PBEsol run on hexagonal ScCo3B2 (space group P6/mmm, No. 191), +0.75% [11-20]/[0001] shear strain finished: D(E) averaged from about 0.2 eV below to about 0.2 eV above EF = 0.520 states/eV per atom, E(ε) − E(0) = 0.280 meV per atom, shear stress = 1.206 GPa
OFR2 run on FeSc2Si2 (space group P4/mbm), on the lattice of FeTi2Si2 finished: D(E) averaged from about 0.2 eV below to about 0.2 eV above EF = 0.585 states/eV per atom, spin polarisation near the Fermi level = 2.16 %, maximum local spin moment = 0.917 μ_B
r2SCAN+rVV10 run on Y2Ni3 (space group Cmce) finished: D(E) averaged from about 0.2 eV below to about 0.2 eV above EF = 0.680 states/eV per atom
r2SCAN+rVV10 run on RhNiAl2 (space group Pmma) finished: D(E) averaged from about 0.2 eV below to about 0.2 eV above EF = 0.429 states/eV per atom
r2SCAN+rVV10 run on hexagonal Ti6IrGa2 (space group P-62m, No. 189) finished: D(E) averaged from about 0.2 eV below to about 0.2 eV above EF = 1.035 states/eV per atom
PBEsol run on rhombohedral NbVRu3Ge2 (space group R3m, No. 160) finished: D(E) averaged from about 0.2 eV below to about 0.2 eV above EF = 0.113 states/eV per atom
PBEsol+SOC run on trigonal Co3CuInSb (space group P3m1, No. 156) finished: D(E) averaged from about 0.2 eV below to about 0.2 eV above EF = 0.771 states/eV per atom, maximum local spin moment = 0.435 μ_B, maximum on-site orbital magnetic moment (absolute value) = 0.035 μ_B
SCAN run on monoclinic Sc3CuAu (space group P2/m, No. 10) finished: D(E) averaged from about 0.2 eV below to about 0.2 eV above EF = 0.782 states/eV per atom